NbV2Pd3 (P4/mmm) was studied in PBEsol, where its formation energy from the elements equals -0.25 eV per atom. As2 Ga1 In2 Sb1 (P3m1, trigonal) was studied in HSE06, where its formation energy from the elements equals -0.27 eV per atom.